Simulation summary

| crystal | symmetry | system | functional | remark | result |
|---|---|---|---|---|---|
| CdMg2S4Zn(102) slab | I-42m | - | RPBE | - | ΔE_H (RPBE) 1.37 eV |
| GaAlSb2 | R3m | (11-20) surface | RPBE | relaxed again to a volume 11% larger than its try's | ΔE_H (RPBE) 0.50 eV |
| body-centered cubic niobium metal(110) slab | - | slab: large | RPBE | - | ΔE_H (RPBE) -0.78 eV; ΔE_S (RPBE) -2.89 eV; RPBE adsorption energy difference E_ads(H) − E_ads(S) 2.11 eV |
| IrLa3Rh(001) slab | C2/m | - | RPBE | - | ΔE_H (RPBE) -0.56 eV; RPBE adsorption energy of CH3 0.51 eV; RPBE adsorption energy of H relative to that of CH3 -1.07 eV |
| FePd2(001) slab | I4/mmm | - | RPBE | - | ΔE_H (RPBE) -0.06 eV; ΔE_S (RPBE) -1.048 eV; RPBE adsorption energy difference E_ads(H) − E_ads(S) 0.99 eV |
| CuSnZr(101) slab | Pnma | - | RPBE | - | ΔE_H (RPBE) -0.76 eV |
| AuH2Pd2(103) slab | I4/mmm | - | RPBE | - | ΔE_H (RPBE) 0.05 eV |
| monoclinic Cu6Sn5(112) slab | - | - | RPBE | - | ΔE_H (RPBE) 0.08 eV; ΔE_O (RPBE) 0.92 eV; RPBE adsorption energy difference E_ads(H) − E_ads(O) -0.84 eV |
| Mg2NSb(0001) slab | P6_3/mmc | - | RPBE | - | ΔE_H (RPBE) -0.33 eV |
| FePd4(121) slab | I4/m | - | RPBE | - | ΔE_H (RPBE) -0.37 eV; RPBE adsorption energy of OH 0.26 eV; RPBE adsorption energy of H relative to that of OH -0.63 eV |
| Cd6InLi12(0001) slab | R-3 | - | RPBE | - | ΔE_H (RPBE) -0.35 eV; RPBE adsorption energy of OH -1.91 eV; RPBE adsorption energy of H relative to that of OH 1.55 eV |
| Ni2Sb2Sm | P4/nmm | - | RPBE | - | ΔE_H (RPBE) -0.607 eV; RPBE adsorption energy of CO -1.53 eV |
| Zr2TiN2 | C2/m | (010) surface | RPBE | - | ΔE_H (RPBE) -0.82 eV; RPBE adsorption energy of OH -1.779 eV; RPBE adsorption energy of H relative to that of OH 0.96 eV |
| CuCdGaS3 | Cm | (010) surface | RPBE | - | ΔE_H (RPBE) 0.61 eV |
| Si10TaV2W2(001) slab | I4/mmm | slab: large | RPBE | - | ΔE_H (RPBE) -0.66 eV; ΔE_N (RPBE) -1.00 eV; RPBE adsorption energy difference E_ads(H) − E_ads(N) 0.341 eV |
| Ga3IrTi2(0001) slab | P6_3/mmc | slab: large | RPBE | - | ΔE_H (RPBE) -0.44 eV; RPBE adsorption energy of OH -1.33 eV; RPBE adsorption energy of H relative to that of OH 0.89 eV |
| BN3Zr4(100) slab | Pm-3m | - | RPBE | - | ΔE_H (RPBE) -0.266 eV |
| γ′-Ni3Al | Pm-3m | (111) surface | RPBE | - | ΔE_H (RPBE) -0.68 eV; RPBE adsorption energy of OH -0.17 eV; RPBE adsorption energy of H relative to that of OH -0.51 eV |
| AlFe6Ga2(001) slab | Cm | slab: large | RPBE | - | ΔE_H (RPBE) -0.23 eV; RPBE adsorption energy of CH3 1.00 eV; RPBE adsorption energy of H relative to that of CH3 -1.22 eV |
| IrLa2O6(10-2) slab | P2_1/c | - | RPBE | - | ΔE_H (RPBE) -1.23 eV; RPBE adsorption energy of CH3 0.05 eV; RPBE adsorption energy of H relative to that of CH3 -1.28 eV |
| AuCu3-type Ge3U(111) slab | Pm-3m | - | RPBE | - | ΔE_H (RPBE) 0.56 eV; RPBE adsorption energy of CH3 0.97 eV; RPBE adsorption energy of H relative to that of CH3 -0.42 eV |
| Al3Pt2(01-11) slab | P-3m1 | - | RPBE | - | ΔE_H (RPBE) 0.131 eV; RPBE adsorption energy of CO -0.65 eV; RPBE adsorption energy of H relative to that of CO 0.78 eV |
| Cu2NiZn(111) slab | P4/mmm | - | RPBE | relaxed again to a volume 8% larger than its try's | ΔE_H (RPBE) -0.467 eV; RPBE adsorption energy of CO -1.49 eV; RPBE adsorption energy of H relative to that of CO 1.02 eV |
| In5P3Te3 | Pc | (010) surface | RPBE | relaxed again to a volume 9% larger than its try's | ΔE_H (RPBE) 0.68 eV |